Simulation summary

Q: What does r2SCAN+D3(BJ) give for ScInCl4Br2 (space group C2, #5)?
A: The mean electron mass is 1.22 electron masses.

Q: What does HSE06+D3(BJ) give for HfPt2S5Se (space group P3m1)?
A: The mean electron mass is 0.44 electron masses.

Task: estimate the DFT-LDA result for RbLi2Sb (space group R-3m, #166).
Answer: mean electron mass 0.17 electron masses

Q: What does TPSS give for MgCuP (space group P4/nmm, #129) (remark: doubtful: the gap is so narrow that the bands may be inverted)?
A: The mean electron mass is 0.47 electron masses.

Task: estimate the MN15-L result for Rb6Te2SeS (space group P3, #143).
Answer: mean electron mass 0.33 electron masses

Q: What does AK13 give for Rb2MgI2Cl2 (space group I4/mmm)?
A: The mean electron mass is 0.73 electron masses.

Q: What does r2SCAN meta-GGA give for Sr2C3 (space group Pnnm, #58) (remark: doubtful)?
A: The mean electron mass is 0.58 electron masses.

Task: estimate the GGA-PBEsol result for LiCdInSe3 (space group Cm, #8).
Answer: mean electron mass 0.14 electron masses

Task: estimate the r2SCAN+D3(BJ)-ATM result for Sr2ZnO2Cl2 (space group C2/m, #12).
Answer: mean electron mass 0.44 electron masses

Q: What does DFT-LDA give for RbLi2Bi (space group Fm-3m, #225)?
A: The mean electron mass is 0.07 electron masses.

Q: What does WC give for AgGaSiSe4 (space group I-4, #82)?
A: The mean electron mass is 0.17 electron masses.

Task: estimate the r2SCAN meta-GGA result for CdIn2PbO6 (space group R-3).
Answer: mean electron mass 0.16 electron masses

Q: What does MVS give for Ba2Hf3S8 (space group C2/m, #12) (remark: doubtful)?
A: The mean electron mass is 0.73 electron masses.

Task: estimate the GGA-PBEsol result for BeCd3SeTe3 (space group R3m, #160).
Answer: mean electron mass 0.09 electron masses

Q: What does HLE17 give for Mg2Zn3Se4Te (space group R3m, #160)?
A: The mean electron mass is 0.19 electron masses.

Q: What does rVV10 give for Nb2W2O11 (space group R-3m, #166)?
A: The mean electron mass is 0.70 electron masses.

Task: estimate the optPBE-vdW result for Be2ZnCdS4 (space group Pm, #6).
Answer: mean electron mass 0.29 electron masses

Q: What does MS-B86bl give for Sr3AsClBr2 (space group P4/mmm)?
A: The mean electron mass is 0.44 electron masses.

Task: estimate the DFT-LDA result for Cu2ZnCdV2O8 (space group C2/m, #12) (remark: doubtful).
Answer: mean electron mass 7.33 electron masses

Task: estimate the DFT-LDA result for NaLi3Sr2S4 (space group Cm, #8) (remark: doubtful).
Answer: mean electron mass 0.65 electron masses

Q: What does r2SCAN meta-GGA give for Zn4SiGe3N8 (space group P1, #1)?
A: The mean electron mass is 0.23 electron masses.

Task: estimate the GGA-PBEsol result for MgY2HfO6 (space group R-3, #148).
Answer: mean electron mass 0.61 electron masses

Q: What does N12 give for W2MoS5Te (space group P3m1, #156) (remark: doubtful: the gap is so narrow that the bands may be inverted)?
A: The mean electron mass is 0.46 electron masses.

Q: What does GGA-PBEsol give for CdHg2ZnS4 (space group P3m1) (remark: doubtful: the gap is so narrow that the bands may be inverted)?
A: The mean electron mass is 0.04 electron masses.